First-principles data

SevenNet-l3i5+D3(BJ) (machine-learned potential) gives Ge$_2$SiP$_3$ (Cm, #8) (remark: without LO-TO splitting) a highest phonon wavenumber at q = 0 (without LO–TO splitting) of 465 cm-1.
PET-OMAD-S (machine-learned potential) predicts that WRuO4 (Cmmm) (remark: without LO-TO splitting) has a highest phonon wavenumber at q = 0 (without LO–TO splitting) of 755 cm-1.
PBE gives WMoSi4 (Cmmm) (remark: without LO-TO splitting) a highest phonon wavenumber at q = 0 (without LO–TO splitting) of 429 cm-1.
PBEsol predicts that Ga4AlN5 (I-4) (remark: without LO-TO splitting) has a highest phonon wavenumber at q = 0 (without LO–TO splitting) of 698 cm-1.
MACE-MPA-0 (machine-learned potential) gives ZrSiC$_2$ (P6$_3$mc, #186) (remark: without LO-TO splitting) a highest phonon wavenumber at q = 0 (without LO–TO splitting) of 659 cm-1.
PET-OMAD-S (machine-learned potential) gives ordered PtGe$_{0.5}$Si$_{0.5}$ (Pmn2$_1$, #31) (remark: without LO-TO splitting) a highest phonon wavenumber at q = 0 (without LO–TO splitting) of 393 cm-1.
r2SCAN+D3(BJ) predicts that magnesium germanium nitride (P3m1, #156) (remark: without LO-TO splitting) has a highest phonon wavenumber at q = 0 (without LO–TO splitting) of 846 cm-1.
LDA predicts that In2AlPAs2 (Cm) (remark: without LO-TO splitting) has a highest phonon wavenumber at q = 0 (without LO–TO splitting) of 416 cm-1.
PBEsol gives BiAgPI (R3m, #160) (remark: without LO-TO splitting) a highest phonon wavenumber at q = 0 (without LO–TO splitting) of 247 cm-1.
PBE+D3(BJ) gives WTaS$_4$ (Cm, #8) (remark: without LO-TO splitting) a highest phonon wavenumber at q = 0 (without LO–TO splitting) of 403 cm-1.
PET-OMat-S+D3(BJ) (machine-learned potential) predicts that GaInSSe (R3m, #160) (remark: without LO-TO splitting) has a highest phonon wavenumber at q = 0 (without LO–TO splitting) of 298 cm-1.
PET-OMat-S (machine-learned potential) gives TiSiC$_2$ (P3m1, #156) (remark: without LO-TO splitting) a highest phonon wavenumber at q = 0 (without LO–TO splitting) of 806 cm-1.
r2SCAN+D3(BJ) gives CaSrSbI (P4/mmm, #123) (remark: without LO-TO splitting) a highest phonon wavenumber at q = 0 (without LO–TO splitting) of 172 cm-1.
PBEsol gives Al$_3$CoTi$_2$ (P4mm, #99) (remark: without LO-TO splitting) a highest phonon wavenumber at q = 0 (without LO–TO splitting) of 381 cm-1.
MACE-MPA-0 (machine-learned potential) gives NbTiZrN$_3$ (Imm2, #44) (remark: without LO-TO splitting) a highest phonon wavenumber at q = 0 (without LO–TO splitting) of 484 cm-1.
PET-OMat-S (machine-learned potential) predicts that AlGaPSb (R3m, #160) (remark: without LO-TO splitting) has a highest phonon wavenumber at q = 0 (without LO–TO splitting) of 407 cm-1.